DFT results

| formula | space group | system | functional | result |
|---|---|---|---|---|
| rhombohedral MgCN2 | R-3m | selenium replacing nitrogen (Se_N), substituted fraction x = 1/32 | DSH | calculated max. energy gap near EF 3.155 eV; M_tot per cell 1 Bohr magnetons; largest single-site spin moment (m_max) 0.331 Bohr magnetons |
| tetragonal ZrRb2Cl4Br2 | I4/m | tantalum replacing zirconium (Ta_Zr), substituted fraction x = 1/4 | LDA | M_tot per cell 1 Bohr magnetons; largest single-site spin moment (m_max) 0.627 Bohr magnetons |
| monoclinic CuCo5 | Pm | - | MACE-MPA-0 (machine-learned potential) | average volume per atom 11.1 Å³/atom |
| tetragonal Zr3Mg | P4/mmm | hafnium replacing zirconium (Hf_Zr) (next to 12 Zr), substituted fraction x = 1/27 | r2SCAN | cell parameter a 3.156 Å; c-axis length 9.271 Å; average distance from the dopant site to its 12 nearest neighbors 3.152 Å; atomic volume change ΔΩ/Ω0 -0.126 % |